Simulation summary

Y₂Cu₇ (R3̄m, No. 166)
functional: DFT-r2SCAN
root mean square Fermi velocity: 3.75 10⁵ m/s
intraband plasma frequency for a-axis polarisation: 3.48 eV
ω_p,b: 3.48 eV
plasma frequency ω_p along c: 4.51 eV

Fe₅Co₄ (I4/mmm, No. 139)
functional: DFT-r2SCAN
root mean square Fermi velocity: 6.73 10⁵ m/s
intraband plasma frequency for a-axis polarisation: 6.67 eV
ω_p,b: 6.67 eV
plasma frequency ω_p along c: 6.75 eV

Heusler Rh2MnSn (Fm-3m)
functional: DFT-r2SCAN
root mean square Fermi velocity: 6.87 10⁵ m/s
intraband plasma frequency for a-axis polarisation: 4.84 eV
ω_p,b: 4.84 eV
plasma frequency ω_p along c: 4.84 eV

Ir₃Cu (R3̄m, No. 166)
functional: DFT-r2SCAN
root mean square Fermi velocity: 6.67 10⁵ m/s
intraband plasma frequency for a-axis polarisation: 8.25 eV
ω_p,b: 8.25 eV
plasma frequency ω_p along c: 6.14 eV

ScMn₄Al₈ (I4/mmm, No. 139)
functional: DFT-r2SCAN
root mean square Fermi velocity: 3.77 10⁵ m/s

uranium tetraaluminide (Imma, No. 74)
functional: DFT-r2SCAN
root mean square Fermi velocity: 3.84 10⁵ m/s
intraband plasma frequency for a-axis polarisation: 3.04 eV
ω_p,b: 2.43 eV
plasma frequency ω_p along c: 2.06 eV

La₂Ni₄ZnGe₃ (P4̄m2, No. 115)
functional: DFT-r2SCAN
root mean square Fermi velocity: 4.14 10⁵ m/s
intraband plasma frequency for a-axis polarisation: 4.13 eV
ω_p,b: 4.13 eV
plasma frequency ω_p along c: 2.97 eV

Cu3Au-type Ni₃In
functional: DFT-r2SCAN
root mean square Fermi velocity: 3.93 10⁵ m/s
intraband plasma frequency for a-axis polarisation: 4.52 eV
ω_p,b: 4.52 eV
plasma frequency ω_p along c: 4.52 eV

L21 Rh₂MnGe
functional: DFT-r2SCAN
root mean square Fermi velocity: 6.51 10⁵ m/s
intraband plasma frequency for a-axis polarisation: 4.68 eV
ω_p,b: 4.68 eV
plasma frequency ω_p along c: 4.68 eV

Mn₃Al₄ (Immm, No. 71)
functional: DFT-r2SCAN
root mean square Fermi velocity: 3.20 10⁵ m/s
intraband plasma frequency for a-axis polarisation: 2.39 eV
ω_p,b: 3.89 eV
plasma frequency ω_p along c: 3.00 eV

ScRh2Sn2 (P4/nmm)
functional: DFT-r2SCAN
root mean square Fermi velocity: 4.31 10⁵ m/s
intraband plasma frequency for a-axis polarisation: 4.08 eV
ω_p,b: 4.08 eV
plasma frequency ω_p along c: 3.44 eV

UMn₄Al₈ (I4/mmm, No. 139)
functional: DFT-r2SCAN
root mean square Fermi velocity: 4.23 10⁵ m/s